{"compound": "Cu3Ir", "space_group": "I4/mmm", "method": "DFT (PBEsol)", "remark": "without LO-TO splitting", "maximum zone-center phonon frequency (no LO-TO splitting) [cm⁻¹]": 246}
{"compound": "orthorhombic Cu2CdGeS2Se2", "space_group": "Fmm2, No. 42", "method": "DFT (r2SCAN)", "remark": "without LO-TO splitting", "maximum zone-center phonon frequency (no LO-TO splitting) [cm⁻¹]": 340}
{"compound": "RbTaSCl4", "space_group": "C2", "method": "r2SCAN+D3(BJ)", "remark": "doubtful", "reciprocal of the direction-averaged inverse hole effective mass [mₑ]": 3.065}
{"compound": "tetragonal Ca4SSe3", "space_group": "P4/mmm, No. 123", "system": "lattice fixed to that of Sr4SSe3", "method": "HSEsol", "calculated direct gap E_g,dir [eV]": 3.319}
{"compound": "ScInAl2N4", "space_group": "P-4m2", "method": "PET-MAD-S 1.6 (machine-learned potential)", "average volume per atom [Å3/atom]": 13}
{"compound": "trigonal Ga2AlNP2", "space_group": "P3m1, No. 156", "method": "DFT (PBEsol)", "B_0 [GPa]": 98}
{"compound": "PtMgIn", "space_group": "F-43m", "method": "hybrid DFT (HSE06)", "remark": "doubtful", "alloy formation enthalpy from the Fm-3m parent compounds PtIn2 and PtMg2 [meV atom⁻¹]": -38.09}
{"compound": "trigonal Ba3O2Te", "space_group": "P-3m1, No. 164", "method": "TASK", "reciprocal of the direction-averaged inverse hole effective mass [mₑ]": 0.616}
{"compound": "rhombohedral Ga7P3As2Sb2", "space_group": "R3m, No. 160", "system": "[11-20]–[0001] shear strain: +3.6%", "method": "GFN1-xTB (tight binding)", "strain energy E_s [meV atom⁻¹]": 2.192, "τ_shear [GPa]": 0.802}
{"compound": "Sn2TaSb3O12", "space_group": "P1", "method": "vdW-DF-cx", "remark": "doubtful: it includes the strain energy of another functional's geometry", "alloy formation enthalpy from the C2/c parent compounds SnSb2O6 and SnTa2O6 [meV atom⁻¹]": -8.926}
{"compound": "monoclinic MgY2F8", "space_group": "C2/m, No. 12", "method": "r2SCAN+D3(BJ)-ATM", "static relative permittivity": 8}
{"compound": "trigonal InAl2P2Bi", "space_group": "P3m1, No. 156", "method": "DFT (r2SCAN)", "theoretical density [g/cm^3]": 4.600, "mean nearest-neighbour distance [Å]": 2.460, "cell length a [Å]": 3.748, "length of lattice vector c [Å]": 13.05, "mean bond length between the Bi site and its 4 nearest neighbours [Å]": 3.514}
{"compound": "rhombohedral Hf2InC (hafnium indium carbide)", "space_group": "R-3m, No. 166", "method": "DFT-LDA", "N(E) within ~0.2 eV of E_F [states/eV per atom]": 0.237, "average v_F [10⁵ m/s]": 6.242}
{"compound": "rhombohedral Na2SrPbBr6", "space_group": "R3, No. 146", "method": "PET-OMAD-S (machine-learned potential)", "Hill-averaged shear modulus G_H [GPa]": 5.95, "polycrystalline Young's modulus (Hill) [GPa]": 16.15, "stiffness matrix element C11 [GPa]": 26.66, "stiffness matrix element C12 [GPa]": 16.07, "stiffness matrix element C13 [GPa]": 15.44, "stiffness matrix element C33 [GPa]": 23.17}
{"compound": "tetragonal BaAu2Si2", "space_group": "I4/mmm, No. 139", "method": "hybrid DFT (HSE06)", "N(E) within ~0.2 eV of E_F [states/eV per atom]": 0.312, "Hill-averaged shear modulus G_H [GPa]": 43.20, "polycrystalline Young's modulus (Hill) [GPa]": 111.1, "stiffness matrix element C11 [GPa]": 126.0, "stiffness matrix element C12 [GPa]": 59.89, "stiffness matrix element C13 [GPa]": 64.77}
{"compound": "TiCu4Al", "space_group": "Cmmm", "method": "DFT (r2SCAN)", "N(E) within ~0.2 eV of E_F [states/eV per atom]": 0.289}
{"compound": "Ti2AlSn", "space_group": "I-4m2", "method": "DFT (PBEsol)", "θ_D^el [K]": 444.6}
{"compound": "Cs4RbCuO2Te", "space_group": "P4/mmm", "system": "+1.12% shear strain between [110] and [001]", "method": "DFT (PBEsol)", "min. optical phonon freq. at Γ (imag. as negative) [cm⁻¹]": 27.17}
{"compound": "ZrS2Br2", "space_group": "C2/m", "system": "+1% biaxial strain in the (001) plane", "method": "HSE06+D3", "average volume per atom [Å3/atom]": 28}
{"compound": "tetragonal MoAg8", "space_group": "I4/mmm, No. 139", "method": "DFT (PBEsol)", "min. optical phonon freq. at Γ (imag. as negative) [cm⁻¹]": 98.21}
{"compound": "HfSnSe3Te", "space_group": "P3m1", "method": "rVV10", "min. optical phonon freq. at Γ (imag. as negative) [cm⁻¹]": 21.06}
{"compound": "cubic Ti4C3N", "space_group": "Pm-3m, No. 221", "method": "HISS", "remark": "without LO-TO splitting", "maximum zone-center phonon frequency (no LO-TO splitting) [cm⁻¹]": 647}
{"compound": "15R-SiC", "space_group": "R3m", "system": "at 15 GPa", "method": "hybrid DFT (HSE06)", "calculated direct gap E_g,dir [eV]": 4.304, "observed": "SiC (3C, F-43m) at ambient pressure: smallest direct gap = 6.0 eV (298 K)"}
{"compound": "tetragonal AlB4N5", "space_group": "I-4, No. 82", "system": "+4.5% equibiaxial strain in (001), other strain components zero", "method": "DFT (r2SCAN)", "strain energy E_s [meV atom⁻¹]": 61.32, "average in-plane stress (tensile positive) [GPa]": 30.39}